Calculated properties

When the gas-phase dissociative ionization e⁻ + CuCp(OH) → Cu(OH) + Cp⁺ + 2 e⁻ is calculated with ωB97M-V//ωB97X-D3(BJ) (remark: not checked against measurements; the double hybrid and the other functionals disagree), the thermochemical threshold E_th(0 K) is 10.38 eV.
When H in an interstitial position in monoclinic HZO [Pc, no. 7] (polar orthorhombic phase, Hf and Zr in alternate (001) planes, charge 0, spin 1/2, about C1 symmetry, nucleus: Zr with 7 O at 2.10 to 2.29 Å and 1 H at 2.56 Å, with the most spin) is calculated with PBEsol on HSE06 geometries (remark: hardly checked against measurements for such a metal; this charge is never the stable one; much of the isotropic part may be the PAW potential's error; the isotropic part is numerically unsure by about 3 MHz; the orbital term is left out, and may be large; the isotropic part lacks core polarization), the isotropic ⁹¹Zr HFCC is 29.9 MHz.
When atomic H adsorbed on Mo(110) precovered with 2.3 PhEt per nm² (1.75 nm² cell, PhEt: ethylbenzene) is calculated with rev-vdW-DF2 (remark: this method missed its lab check on clean surfaces; the clean surface's cell may differ in width), the adsorption energy difference from the bare surface (positive if weaker) is 0.02 eV.
We ran r²SCAN+rVV10 on the reaction Zr(CH3)* + F* + Al(CH3)3(g) → Zr(CH3)2* + AlF(CH3)2(g) at the added Zr atom (originally bonded to 6 F) on β-ZrF₄(100) decorated with a single ZrF₄ unit (1.54 nm² slab cell) (remark: not checked against measurements) and found that its ligand uptake energy (negative = exothermic) is 0.25 eV.
When the gas-phase reaction WCl4 + SiH4 → WHCl3 + SiH3Cl is calculated with transition-state theory on ωB97M(2)//PBE0-D3(BJ) (remark: not checked against measurements; oxidative addition wasn't searched), the log10 of the rate per molecule in s⁻¹ at a co-reactant partial pressure of 100 Pa and 200 °C is -5.5, the log10 of the rate per molecule in s⁻¹ at a co-reactant partial pressure of 100 Pa and 300 °C is -3.9 and the log10 of the rate per molecule in s⁻¹ at a co-reactant partial pressure of 100 Pa and 400 °C is -2.7.
We ran LAK on C on O's site in a stack of monoclinic HfO2(001) between TaC(001) electrodes (1.3 Å from the electrode's outer plane at interface 1, at a site bonded to 2 Hf + 1 Ta, 7.5×10¹³ per cm²) (remark: one site in one model; the defect moves or rebonds away from this site) and found that its Bader electron transfer from the defect to the electrode is -0.18 and its net Bader charge of the C atom is -1.25 e.
We ran harmonic transition-state theory on rev-vdW-DF2 on the reaction Ti(N(CH3)2)(NH2)(Cp)* → Ti(N(CH3)2)(Cp)* + NH2* on N/Ti-terminated TiN(100) (remark: this method missed its lab check on barriers) and found that its log10 k_fwd (s⁻¹) at 200 °C is -1.7, its log10 k_fwd (s⁻¹) at 300 °C is 0.8, its log10 k_fwd (s⁻¹) at 400 °C is 2.6 and its 300 °C reverse rate constant per site at unit coverages, log10(k/s⁻¹) is 9.2.
When oxygen vacancy in amorphous indium–gallium–zinc oxide (In:Ga:Zn atomic ratio 4:1:1) (S3 (174-atom structural model)) is calculated with HISS (remark: a learned potential made the glass; not checked against measurements), the percolation threshold energy for long-range hopping above the most stable site, charge state +2 is 1.02 eV.
When a C atom (bonded to 3 H and N; C-N 1.46 Å; one of 8 alike) of intact adsorbed Ta(NMe2)5 on (2×2) phase of fcc-site O on Ir(111) at 1/4 ML coverage (coverage 0.98 × 10¹⁴ cm⁻²) is calculated with r²SCAN ΔSCF on r²SCAN+rVV10 geometries (remark: not checked against measurements; at best metastable, as a reacted form is lower), the ΔBE(C 1s) vs. C bonded to 3 H and N in Ta(NMe2)5(g), after adding the work function Φ of the adsorbate-free surface is 0.41 eV, the initial-state part of the C 1s shift (relative to C bonded to 3 H and N in gaseous Ta(NMe2)5, after adding the adsorbate-free surface's work function) is 1.93 eV and the final-state (screening) part of the C 1s shift (relative to C bonded to 3 H and N in gaseous Ta(NMe2)5, after adding the adsorbate-free surface's work function) is -1.52 eV.
When the reaction N-H* + SiMe3(NEt2) → N-SiMe3* + HNEt2 (first ligand exchange) on (0001) surface of β-Si₃N₄ covered by 6.0 NH₂ and 6.0 NH per nm² (in-plane supercell area 1.50 nm²) is calculated with RPBE//r²SCAN+rVV10 (remark: r2SCAN+rVV10 missed its lab check on barriers; a higher saddle may lie on the way; includes a rearrangement after desorption), the energetic span δE, max(E_j − E_i) with state j after state i, desorption included is 2.86 eV.
When HfCl4 adsorbed on a full inhibitor layer of acetic acid (bound by AcOH + OH* → C2H3O2* + H2O; 3.4 per nm²) on amorphous SiO2 with 4.1 OH per nm² (1.45 nm² cell) is calculated with HSE06-D3(BJ)//r²SCAN+rVV10 (remark: not checked against measurements; one patch of a glass that a learned potential made; the slab has a lower form), the molecular adsorption energy (negative if bound) is -1.37 eV.
When adsorbate-free Ru(10-10) (0.92 nm² slab cell) is calculated with r²SCAN+rVV10 (remark: r2SCAN+rVV10's magnetism here may be an artefact), the E_vac − E_F is 4.86 eV.
We ran r²SCAN+rVV10//rev-vdW-DF2 on Al(CH₃)₂Cl₂ on the Al/Co-terminated (110) surface of CoAl (remark: the same calculation in rev-vdW-DF2 missed its lab check; a bond is so stretched that an adsorbate may be little more than its pieces; a pose with a barely broken bond is lower; some starts fell apart, so it may be short-lived; the slab's lower magnetic state isn't used) and found that its E_f (vs. Al(s), CH₄(g), HCl(g), H₂(g)) is -3.40 eV.
We ran r²SCAN with semicore states on an O atom (bonded to 4 In at 2.08 to 2.23 Å) in amorphous In-Ga-Zn oxide (In:Ga:Zn = 3:1:2) (defect-free, quenched sample 2) (remark: such values missed their lab check; a learned potential made the glass) and found that its ¹⁷O QCC (C_Q) is 1.12 MHz.
When the gas-phase dissociative ionization e⁻ + Rh(EtCp)(C2H4) → Rh(EtCp) + C2H4⁺ + 2 e⁻ is calculated with ωB97M-V//ωB97X-D3(BJ) (remark: not checked against measurements), the thermochemical threshold E_th(0 K) is 12.00 eV.
When a neutral Ga atom on Si's site in 4H-SiC(0001) covered by adsorbed hydrogen (A_cell = 0.98 nm²) is calculated with RPBE//r²SCAN+rVV10 (remark: r2SCAN+rVV10 missed its lab check; a state is metallic, and so sensitive to the k-mesh), the segregation energy from the fifth atomic layer to the top atomic layer (negative if favourable) is 0.06 eV, the segregation energy from the fifth atomic layer to the third atomic layer (negative if favourable) is 0.01 eV and the segregation energy from the fifth atomic layer to the top atomic layer, with that site's H gone to the gas as ½ H2 (negative if favourable) is -0.92 eV.
We ran r²SCAN ΔSCF on r²SCAN+rVV10 geometries on a surface Si atom (bonded to 4 Ni and Si, and to C of the adsorbate; 0.2 Å above the adsorbate-free surface's top heavy atom) beside reacted Pt(MeCp)Me3 (split into C8H13Pt (on Si) and CH3 (on Si)) on clean (010)-oriented NiSi surface (Pnma convention, b shorter than a and c) (coverage 0.89 × 10¹⁴ cm⁻²) (remark: its lab check passed, but had no case like this; the thin slab distorts; the surface is metastable, as it has a lower form; other products may be lower) and found that its Si 2p3/2 BE (vs. E_F, one-point calibration to experiment) is 99.25 eV, its Si 2p3/2 relative binding energy (substrate line set to zero) is -0.32 eV, its Si 2p3/2 XPS shift due to initial-state effects, measured from the substrate's own peak is -0.43 eV and its final-state relaxation term in BE(Si 2p3/2) − BE(substrate Si 2p3/2) is 0.11 eV.
When surface-bound CO on (001)-oriented, Mo/N-terminated beta-phase Mo₂N is calculated with rev-vdW-DF2 (remark: this method missed its lab check on binding energies), the Gibbs free energy change on adsorption (harmonic) at 200 °C and 10 Pa is -0.86 eV, the Gibbs free energy change on adsorption (harmonic) at 300 °C and 10 Pa is -0.61 eV and the Gibbs free energy change on adsorption (harmonic) at 400 °C and 10 Pa is -0.37 eV.
When a Zn atom (neighbours O at 1.86, 1.90, 2.17 and 2.21 Å; nearest metal Zn at 2.75 Å; 2.64 Å from the defect) at an O vacancy holding one H (charge 0; as H on metal; the missing O was bonded to 1 In, 2 Ga and 1 Zn; nearest metals Ga at 1.8 Å, In at 2.5 Å, Ga at 2.6 Å, Zn at 2.6 Å and Zn at 3.3 Å) in amorphous InGaZnO4 of low density (5.53 g/cm³) is calculated with HSE06 on r²SCAN geometries (remark: a learned potential made the glass; it may ionize in a larger cell; this form is never the stable one in HSE06), the s-orbital spin population in the atom's PAW sphere is 0.004 electrons, the l = 1 projected spin population in the atom's PAW augmentation sphere is 0.017 electrons and the d component of the site-projected spin magnetisation (PAW sphere) is 0.026 electrons.
We ran r²SCAN+rVV10 on polar orthorhombic (Pca21) Hf₀.₅Zr₀.₅O₂ with Y on 12.5% of the cation sites and Ta on 12.5% of the cation sites (0 GPa, Hf₁₂Zr₁₂Y₄Ta₄O₆₄ quasirandom supercell, single configuration) and found that its mass per unit volume is 8.193 g cm⁻³ and its effective polar optical phonon frequency is 298 cm^-1.
When interstitial I in Cu [Fm-3m] (I takes a site of Cu and pushes that atom out, under 1 bar each of HI and H2, if no compound forms) is calculated with r2SCAN (remark: not checked against measurements; the small cell strains the interstitial, raising its energy), the log₁₀ c_eq (dissolved I atoms per host atom, T = 100 °C) is -90.5, the log₁₀ c_eq (dissolved I atoms per host atom, T = 400 °C) is -51.9 and the log₁₀ c_eq (dissolved I atoms per host atom, T = 800 °C) is -33.9.
We ran LDA on monoclinic (P21/c) ZrO2 with Ce on 6.25% of the cation sites (clamped to the polar phase's (001) plane at +1% biaxial strain, in its own lowest orientation, one quasi-random Zr30Ce2O64 cell) (remark: not checked against measurements) and found that its total energy relative to the ferroelectric orthorhombic (Pca2_1) film is -27.5 meV per formula unit.
We ran a collision-limit estimate on CCSD(T)//PBE0-D3(BJ) on the gas-phase reaction WO2(OEt)2 → WO2(OEt) + OEt (remark: not checked against measurements) and found that its log10 of an upper bound on the high-pressure rate constant in s⁻¹ at 200 °C is -29.7, its log10 of an upper bound on the high-pressure rate constant in s⁻¹ at 300 °C is -21.0 and its log10 of an upper bound on the high-pressure rate constant in s⁻¹ at 400 °C is -14.9.
We ran HSE06 (relaxed in HSE06) on F on O's site in amorphous In-Zn oxide (In:Zn = 2:1) (at an O site originally bonded to In at 2.07 Å, In at 2.15 Å, In at 2.23 Å, In at 2.52 Å, Fermi level at the conduction band minimum, against ½F2 and ½O2) (remark: a learned potential made the glass; not checked against measurements; one site in one model) and found that its defect formation energy, q = +1 is -1.51 eV.